Simulation summary

## wurtzite gallium mononitride (P6₃mc), As–Mg defect pair (As_N–Mg_Ga), charge 0, spin 1/2, about C3v symmetry, nucleus: Ga with 3 N at 1.92 to 1.94 Å and 1 As at 2.29 Å, 2.29 Å from the atom with the most spin, mean of 3 alike
DD-PBE0 on HSE06 geometries results
remark: the isotropic part lacks core polarization
A_iso(⁶⁹Ga): -35.8 MHz
⁶⁹Ga anisotropic hyperfine parameter b (A∥ = a + 2b): 4.85 MHz

## beta-gallium sesquioxide (C2/m), Ca–Zr defect pair (Ca_Ga–Zr_Ga), charge +1, spin 1/2, on the Ga site with 6 O at a mean 2.00 Å and the Ga site with 6 O at a mean 2.00 Å, about C1 symmetry, nucleus: Ga with 6 O at 1.94 to 2.08 Å, 4.35 Å from the atom with the most spin
r2SCAN on HSE06 geometries results
remark: the isotropic part lacks core polarization; in a test radical the isotropic part was over 25% off the all-electron value
A_iso(⁶⁹Ga): -15.2 MHz
⁶⁹Ga anisotropic hyperfine parameter b (A∥ = a + 2b): 0.86 MHz

## zinc-blende gallium monoarsenide (F4̄3m), Si–vacancy defect pair (Si_As–V_As), charge -1, spin 1/2, about C1 symmetry, nucleus: Ga with 3 As at 2.51 to 2.65 Å and 1 Ga at 2.90 Å, 3.57 Å from the atom with the most spin
HSE06 results
remark: this charge is never the stable one; the isotropic part lacks core polarization
A_iso(⁶⁹Ga): 252 MHz
⁶⁹Ga anisotropic hyperfine parameter b (A∥ = a + 2b): 8.73 MHz